crystal; space group; theory; largest thickness-shear coupling k² [%]; max. e31,f (clamped film) [C/m²]; maximum energy harvesting figure of merit [GPa]
Cu2ZnSiTe2Se2; C2; DFT-r2SCAN; 0.1; 0.07; 0.1
cation-ordered wurtzite Zn3WN4; -; DFT-r2SCAN; 1.7; 0.58; 2.7
Ag2HgI4; P-42m; r²SCAN+rVV10 and r²SCAN; 16.0; 0.39; 1.8
BaMn(SO4)2; #150; r²SCAN+U and HSE06; 1.0; 0.19; 0.49
Nb2Ru3Ge2; #160; DFT-r2SCAN; 0.4; 0.75; 1.1
FeSeS; #31; DFT-r2SCAN; 0.0; 0.28; 0.37
KNaTeO3·3H2O; #159; DFT-r2SCAN; 3.7; 0.17; 0.59
LaMoO4Br; Pc; DFT-r2SCAN; 8.4; 0.75; 4.5
Ag2CdSiTeSe3; Cm; r²SCAN+rVV10 and r²SCAN; 3.0; 0.34; 1.2
Ca5Ga6O14; Cmc21; DFT-r2SCAN; 0.2; 0.13; 0.2
CuFeP2O7; #1; PBEsol+U; 3.0; 0.61; 2.6
ZnNiMnO4; #91; r²SCAN+U and HSE06; 0.0; 0.01; 0
K6MnS4; #186; r²SCAN+rVV10 and HSE06; 6.9; 0.33; 1.7
BeSnN2; #33; DFT-r2SCAN; 2.5; 0.72; 4.7
CaScAlSiO6; #5; DFT-r2SCAN; 0.7; 0.21; 0.47
Ga3O3(PO4); #160; DFT-r2SCAN; 10.5; 0.92; 9.7
Y2AgAuO4; #187; DFT-r2SCAN; 0.1; 0.09; 0.09
Mg2VWO6; P1; r²SCAN+U and HSE06; 2.3; 1.05; 6.0
Fe2ScSnO6; #1; r²SCAN+U and HSE06; 1.9; 0.79; 4.5
V3WSe8; Cm; r²SCAN+U+rVV10 and PBEsol+U; 3.1; 0.86; 2.9
ZrTi2O6; #8; DFT-r2SCAN; 33.4; 3.69; 31.8
BaNbO2N; #99; DFT-r2SCAN; 20.7; 2.65; 28.3
CeZrF7; #4; r²SCAN+U and HSE06; 0.8; 0.13; 0.2
Ag4HgGe2S7; #9; DFT-r2SCAN; 12.6; 0.79; 5.0
stannite-type copper zinc germanium sulfide; -; DFT-r2SCAN; 0.2; 0.10; 0.1
ZnAl4As4Se; #160; DFT-r2SCAN; 0.1; 0.07; 0.1
GeB4O7; #31; DFT-r2SCAN; 5.4; 0.87; 10.2
Zn2MnSe3; Cc; r²SCAN and PBEsol+U; 0.1; 0.05; 0.03
SnGe2Se3; P3m1; r²SCAN+rVV10 and r²SCAN; 39.1; 4.81; 16.7
HfNiGe; #216; DFT-r2SCAN; 1.5; 0.56; 1.6
Ag2AlBO4; #82; DFT-r2SCAN; 4.2; 0.70; 5.4
ordered CdTe0.5S0.5; #115; r²SCAN+rVV10 and r²SCAN; 1.7; 0.21; 0.46